DFT results

Compound & Symmetry & Functional & Plasma frequency [eV] & rms band velocity at the Fermi level [×10⁵ m/s] & ρλ [×10⁻¹⁶ Ω m²] & Lowest free-carrier plasma energy [eV] & Largest principal value of ωp [eV] & ρ0λ along the best axis [×10⁻¹⁶ Ω m²] \\
\hline
hexagonal ScOs₂ & No. 194 & r²SCAN & 4.05 & 3.49 & 11.0 & 3.12 & 5.46 & 6.22 \\
monoclinic Nb₃WSe₈ & No. 8 & r2SCAN+rVV10 & 1.00 & 1.99 & 121 & 0.63 & 1.29 & 87.1 \\
tetragonal CoPdAs & No. 129 & r²SCAN & 2.80 & 4.77 & 31.4 & 2.37 & 2.99 & 27.4 \\
tetragonal Y₂Ir₃CuAl₄ & No. 115 & r²SCAN & 4.40 & 4.76 & 12.7 & 3.15 & 4.91 & 10.3 \\